[HSE] wurtzite aluminium nitride in P6₃mc, Li_Al–S_N complex, charge +2, spin 3/2, about C3v symmetry, nucleus: N with 4 Al at 1.87 to 1.90 Å, 2.91 Å from the atom with the most spin, mean of 6 alike (remark: the ground state is unsure): isotropic part of the nitrogen-14 hyperfine tensor = 0.78 MHz, nitrogen-14 anisotropic hyperfine parameter (A∥ − a)/2 = 0.72 MHz, ¹⁴N quadrupole coupling constant e²qQ/h = 0.10 MHz, ∫(ρ↑ − ρ↓) dV over the atom's Voronoi cell = 0.036 electrons, l = 0 projected spin population in the atom's PAW sphere = 0.001 electrons, site-projected net spin of p character (PAW sphere) = 0.027 electrons
[r2SCAN on HSE06 geometries] α-Al2O3 in R-3c, Hf on Al's site next to N on O's site, charge -1, spin 1/2, about C1 symmetry, nucleus: N with 3 Al at 1.82 to 1.92 Å and 1 Hf at 2.05 Å, part of the defect, 2.05 Å from the atom with the most spin (remark: in a test radical the isotropic part was over 25% off the all-electron value): isotropic part of the nitrogen-14 hyperfine tensor = -0.53 MHz, nitrogen-14 anisotropic hyperfine parameter (A∥ − a)/2 = 0.29 MHz
[HSE] wurtzite GaN in P63mc, O on N's site next to a vacancy of N, charge +1, spin 1/2, about Cs symmetry, nucleus: N with 4 Ga at 1.94 to 1.97 Å, 1.96 Å from the atom with the most spin, mean of 2 alike: isotropic part of the nitrogen-14 hyperfine tensor = 8.37 MHz, nitrogen-14 anisotropic hyperfine parameter (A∥ − a)/2 = 1.09 MHz, ¹⁴N quadrupole coupling constant e²qQ/h = 0.70 MHz, quadrupolar asymmetry parameter ηQ = 0.57, ∫(ρ↑ − ρ↓) dV over the atom's Voronoi cell = 0.022 electrons, l = 0 projected spin population in the atom's PAW sphere = 0.003 electrons
[PBEsol on HSE06 geometries] beta-trisilicon tetranitride in P6₃/m, Hg_Si, charge +1, spin 3/2, about C1 symmetry, nucleus: N with 2 Si at 1.71 to 1.73 Å and 1 Hg at 2.06 Å, 3.45 Å from the atom with the most spin (remark: the ground state is unsure): isotropic part of the nitrogen-14 hyperfine tensor = 3.09 MHz, nitrogen-14 anisotropic hyperfine parameter (A∥ − a)/2 = 4.48 MHz, ¹⁴N quadrupole coupling constant e²qQ/h = 1.07 MHz, ∫(ρ↑ − ρ↓) dV over the atom's Voronoi cell = 0.384 electrons
[r2SCAN on HSE06 geometries] cubic yttrium(III) oxide in Ia-3, N_O–N_O complex, charge +3, spin 1/2, about C1 symmetry, nucleus: N with 1 N at 1.18 Å and 3 Y at 2.42 to 2.95 Å, part of the defect and with the most spin (remark: in a test radical the isotropic part was over 25% off the all-electron value): isotropic part of the nitrogen-14 hyperfine tensor = 17.1 MHz, nitrogen-14 anisotropic hyperfine parameter (A∥ − a)/2 = 23.7 MHz
[HSE] monoclinic zirconium oxide in P2₁/c, N_O–N_O complex, charge -1, spin 1/2, on the O site with 4 Zr at a mean 2.21 Å and the O site with 4 Zr at a mean 2.21 Å, about Ci symmetry, nucleus: N with 4 Zr at 2.12 to 2.27 Å, part of the defect and with the most spin, mean of 2 alike (remark: this charge is never the stable one): isotropic part of the nitrogen-14 hyperfine tensor = 16.8 MHz, nitrogen-14 anisotropic hyperfine parameter (A∥ − a)/2 = 20.5 MHz, ¹⁴N quadrupole coupling constant e²qQ/h = 3.68 MHz, quadrupolar asymmetry parameter ηQ = 0.15, ∫(ρ↑ − ρ↓) dV over the atom's Voronoi cell = 0.430 electrons, l = 0 projected spin population in the atom's PAW sphere = 0.011 electrons
[r2SCAN on HSE06 geometries] B1 magnesium monoxide, N_O–V_Mg complex, charge +1, spin 1, about Cs symmetry, nucleus: N with 1 O at 1.30 Å and 1 Mg at 2.17 Å, part of the defect and with the most spin (remark: in a test radical the isotropic part was over 25% off the all-electron value): isotropic part of the nitrogen-14 hyperfine tensor = 58.2 MHz, nitrogen-14 anisotropic hyperfine parameter (A∥ − a)/2 = -20.3 MHz
[r2SCAN on HSE06 geometries] cubic boron nitride, Mg_B–Mg_B complex, charge -1, spin 1/2, about C2v symmetry, nucleus: N with 4 B at 1.55 to 1.57 Å, 5.15 Å from the atom with the most spin, mean of 2 alike (remark: in a test radical the isotropic part was over 25% off the all-electron value): isotropic part of the nitrogen-14 hyperfine tensor = 2.14 MHz, nitrogen-14 anisotropic hyperfine parameter (A∥ − a)/2 = 1.10 MHz